Computed values

Task: estimate the PET-OMat-S (machine-learned potential) result for Sn2GeSi3N8 (space group C2, no. 5) (biaxial ε∥ = -0.8%, (001) plane).
Answer: elastic strain energy 1.928 meV atom⁻¹ and ⟨σ∥⟩ (tension positive) -3.228 GPa

Task: estimate the GGA-PBE result for Sn5STe4 (space group I4/mmm, no. 139) (ε_[001] = +1.5%, uniaxial).
Answer: elastic strain energy 2.060 meV atom⁻¹ and applied uniaxial stress (σ > 0 for tension) 1.342 GPa

Q: What does PET-OMat-S (machine-learned potential) give for stannite-type copper manganese tin sulfide (biaxial ε∥ = -1.5%, (100) plane)?
A: The elastic strain energy is 1.835 meV atom⁻¹ and the ⟨σ∥⟩ (tension positive) is -0.953 GPa.

Q: What does GGA-PBEsol give for In5Ga3Te8 (space group C2, no. 5) (+1.5% shear deformation between [100] and [010])?
A: The elastic strain energy is 0.371 meV atom⁻¹ and the shearing stress is 0.269 GPa.

Q: What does GGA-PBEsol give for indium arsenide (InAs) (ε_[001] = -1%, uniaxial)?
A: The elastic strain energy is 0.347 meV atom⁻¹ and the applied uniaxial stress (σ > 0 for tension) is -0.419 GPa.

Task: estimate the GGA-PBE result for Hf2InC MAX phase (space group P63/mmc) (+4.5% biaxial strain in the (0001) plane) (remark: doubtful).
Answer: elastic strain energy 63.42 meV atom⁻¹

Q: What does SevenNet-l3i5 (machine-learned potential) give for Ga2Al3As3Sb2 (space group R3m) (+3% biaxial strain in the (11-20) plane, other dimensions held)?
A: The elastic strain energy is 17.64 meV atom⁻¹ and the ⟨σ∥⟩ (tension positive) is 3.323 GPa.

Q: What does GGA-PBE give for Ba2ZrTiO6 (space group P4/mmm) (+1.6% uniaxial strain along [001])?
A: The elastic strain energy is 2.469 meV atom⁻¹ and the applied uniaxial stress (σ > 0 for tension) is 3.526 GPa.

Task: estimate the MACE-MPA-0 (machine-learned potential) result for lead hafnate (PbHfO3) (space group I4/m, no. 87) (biaxial ε∥ = +3%, (001) plane).
Answer: elastic strain energy 5.832 meV atom⁻¹ and ⟨σ∥⟩ (tension positive) 1.561 GPa

Q: What does DFT-LDA give for SnPb2SiGe4 (space group Amm2) (-1.5% biaxial strain in the (010) plane)?
A: The elastic strain energy is 4.483 meV atom⁻¹ and the ⟨σ∥⟩ (tension positive) is -1.826 GPa.

Task: estimate the GGA-PBEsol result for Li8HfO6 (space group R-3) (+2.4% biaxial strain in the (11-20) plane, other dimensions held).
Answer: elastic strain energy 7.044 meV atom⁻¹ and ⟨σ∥⟩ (tension positive) 5.331 GPa

Task: estimate the PET-MAD-S 1.6 (machine-learned potential) result for InAl3P2As2 (space group R3m) (-1.5% biaxial strain in the (0001) plane).
Answer: elastic strain energy 5.076 meV atom⁻¹ and ⟨σ∥⟩ (tension positive) -2.420 GPa

Q: What does r²SCAN give for Ta3VO10 (space group Amm2, no. 38) (biaxial ε∥ = -0.8%, (001) plane)?
A: The elastic strain energy is 1.179 meV atom⁻¹ and the ⟨σ∥⟩ (tension positive) is -1.463 GPa.

Task: estimate the Stillinger-Weber (force field) result for Zn2Hg2Se3Te (space group Pm, no. 6) (ε_[100] = +1.2%, uniaxial).
Answer: elastic strain energy 0.847 meV atom⁻¹ and applied uniaxial stress (σ > 0 for tension) 0.857 GPa

Q: What does MACE-MPA-0 (machine-learned potential) give for La2Mn3Ir3Ge4 (space group P2/m, no. 10) (biaxial ε∥ = +1.5%, (001) plane)?
A: The elastic strain energy is 4.229 meV atom⁻¹ and the ⟨σ∥⟩ (tension positive) is 2.459 GPa.

Task: estimate the GGA-PBEsol result for HfV2O7 (space group Pa-3) (+0.8% biaxial strain in the (111) plane).
Answer: elastic strain energy 0.698 meV atom⁻¹ and ⟨σ∥⟩ (tension positive) 0.996 GPa

Task: estimate the optB88-vdW result for TiF2Br2 (space group Cmmm, no. 65) (biaxial ε∥ = +0.8%, (010) plane).
Answer: elastic strain energy 1.535 meV atom⁻¹ and ⟨σ∥⟩ (tension positive) 1.224 GPa

Q: What does MACE-MPA-0 (machine-learned potential) give for HfTiO4 (space group Cm) (+3% biaxial strain in the (010) plane, other dimensions held)?
A: The elastic strain energy is 24.15 meV atom⁻¹ and the ⟨σ∥⟩ (tension positive) is 8.461 GPa.

Task: estimate the Stillinger-Weber (force field) result for CdHgS2 (space group P-4m2, no. 115) (+4.5% shear deformation between [110] and [001]).
Answer: elastic strain energy 5.907 meV atom⁻¹ and shearing stress 1.681 GPa

Q: What does PET-OMAD-S (machine-learned potential) give for InGaSe2 (space group P4/mmm, no. 123) (+4.5% equibiaxial strain in (001), other strain components zero)?
A: The elastic strain energy is 31.28 meV atom⁻¹ and the ⟨σ∥⟩ (tension positive) is 4.338 GPa.

Q: What does CHGNet 0.3.0 (machine-learned potential) give for PtNiSi2 (space group Pmn2_1, no. 31) (ε_[010] = +3%, uniaxial)?
A: The elastic strain energy is 2.953 meV atom⁻¹ and the applied uniaxial stress (σ > 0 for tension) is 2.374 GPa.

Q: What does EAM (force field) give for CsCl-type cobalt aluminide (biaxial ε∥ = -0.5%, (110) plane)?
A: The elastic strain energy is 0.606 meV atom⁻¹ and the ⟨σ∥⟩ (tension positive) is -1.796 GPa.

Q: What does PET-OMAD-S (machine-learned potential) give for Ba3Zr2O7 (space group I4/mmm, no. 139) (+3% shear deformation between [110] and [001])?
A: The elastic strain energy is 2.442 meV atom⁻¹ and the shearing stress is 1.639 GPa.

Task: estimate the PET-OMat-S (machine-learned potential) result for Mo6PtAl (space group Pm-3) (+1.6% biaxial strain in the (110) plane).
Answer: elastic strain energy 7.291 meV atom⁻¹ and ⟨σ∥⟩ (tension positive) 4.693 GPa

Task: estimate the GGA-PBEsol result for Fe9Co5Ni2 (space group P4/mmm, no. 123) (ε_[100] = -3.6%, uniaxial) (remark: doubtful).
Answer: elastic strain energy 5.390 meV atom⁻¹

Q: What does SevenNet-0 (machine-learned potential) give for a two-dimensional structure of YVS6 (in-plane strain: +4.8%, biaxial)?
A: The elastic strain energy is 15.66 meV atom⁻¹ and the mean normal membrane stress (tension positive) is 1.624 N/m.

Q: What does PET-OMAD-S+D3(BJ) (machine-learned potential) give for In6PAs4Sb (space group Pm, no. 6) (+2% equibiaxial strain in (001), other strain components zero)?
A: The elastic strain energy is 8.980 meV atom⁻¹ and the ⟨σ∥⟩ (tension positive) is 2.469 GPa.

Q: What does PBE+D3(BJ) give for orthorhombic tridymite (SiO2) (space group C2221) (+2% biaxial strain in the (001) plane)?
A: The elastic strain energy is 2.652 meV atom⁻¹ and the ⟨σ∥⟩ (tension positive) is 1.536 GPa.

Task: estimate the GGA-PBE result for Sc2InGaO6 (space group R3) (-1.5% biaxial strain in the (10-10) plane).
Answer: elastic strain energy 4.539 meV atom⁻¹ and ⟨σ∥⟩ (tension positive) -3.993 GPa

Task: estimate the GGA-PBE result for CdSnF6 (space group R-3, no. 148) (biaxial ε∥ = +4.5%, (0001) plane) (remark: doubtful).
Answer: elastic strain energy 2.947 meV atom⁻¹

Q: What does MACE-MPA-0+D3(BJ) (machine-learned potential) give for 1T-HfSe2 (space group P-3m1) (+3.6% shear strain between [11-20] and [0001])?
A: The elastic strain energy is 1.300 meV atom⁻¹ and the shearing stress is 0.487 GPa.

Task: estimate the MACE-MPA-0 (machine-learned potential) result for Ta2Ru2Ni3Si8 (space group R3m, no. 160) (biaxial ε∥ = +1%, (0001) plane).
Answer: elastic strain energy 1.149 meV atom⁻¹ and ⟨σ∥⟩ (tension positive) 1.210 GPa